We ran r2SCAN+rVV10 on C$_{32}$H$_{28}$Ag$_{2}$F$_{2}$N$_{2}$O$_{4}$ in P-1, #2 and found that its electrons per atom (filled shells, N 2p) is 3.5, its band centre from the valence band top (filled shells, N 2p) is -4.25 eV, its electrons per atom (filled shells, H 1s) is 0.7, its band centre from the valence band top (filled shells, H 1s) is -6.07 eV, its electrons per atom (filled shells, F 2p) is 5.2 and its band centre from the valence band top (filled shells, F 2p) is -6.73 eV.
We ran r²SCAN on As$_{2}$LaPt$_{2}$ in P4/nmm, #129 and found that its electrons per atom (filled shells, La 5d) is 2.1, its band centre from the Fermi level (filled shells, La 5d) is -3.11 eV, its electrons per atom (filled shells, La 4f) is 0.2, its band centre from the Fermi level (filled shells, La 4f) is -2.08 eV, its electrons per atom (filled shells, Pt 5d) is 8.8 and its band centre from the Fermi level (filled shells, Pt 5d) is -3.87 eV.
When ZrNbAlC in P63mc is calculated with r²SCAN, the electrons per atom (filled shells, C 2p) is 3.2 and the band centre from the Fermi level (filled shells, C 2p) is -3.89 eV.
When Ga$_{6}$LaMg in Pmm2, #25 is calculated with r²SCAN, the electrons per atom (filled shells, Ga 4p) is 2.0 and the band centre from the Fermi level (filled shells, Ga 4p) is -3.56 eV.
When CoFeGeSi in P2$_{1}$, #4 is calculated with r²SCAN, the electrons per atom (filled shells, Ge 4p) is 2.9, the band centre from the Fermi level (filled shells, Ge 4p) is -5.22 eV, the electrons per atom (filled shells, Si 3p) is 2.8 and the band centre from the Fermi level (filled shells, Si 3p) is -5.13 eV.
When Ag$_{6}$BaSb$_{2}$ in P4/mmm, #123 is calculated with r²SCAN, the electrons per atom (filled shells, Ba 5p) is 6.0, the band centre from the Fermi level (filled shells, Ba 5p) is -14.13 eV, the electrons per atom (filled shells, Ag 4d) is 9.9, the band centre from the Fermi level (filled shells, Ag 4d) is -4.78 eV, the electrons per atom (filled shells, Sb 5s) is 1.8 and the band centre from the Fermi level (filled shells, Sb 5s) is -9.36 eV.
When C15H13CdN3O5S in P-1 is calculated with r2SCAN+rVV10, the electrons per atom (filled shells, N 2p) is 3.6, the band centre from the valence band top (filled shells, N 2p) is -4.08 eV, the electrons per atom (filled shells, H 1s) is 0.6, the band centre from the valence band top (filled shells, H 1s) is -5.81 eV, the electrons per atom (filled shells, Cd 4d) is 10 and the band centre from the valence band top (filled shells, Cd 4d) is -6.30 eV.
When I$_{6}$Rb$_{2}$TlV in R-3, #148 is calculated with r2SCAN+U+rVV10, the electrons per atom (filled shells, Rb 4p) is 6.0, the band centre from the valence band top (filled shells, Rb 4p) is -10.29 eV, the electrons per atom (filled shells, Tl 6s) is 1.9, the band centre from the valence band top (filled shells, Tl 6s) is -4.04 eV, the electrons per atom (filled shells, Tl 6p) is 1.0 and the electrons per atom (filled shells, V 3d) is 3.5.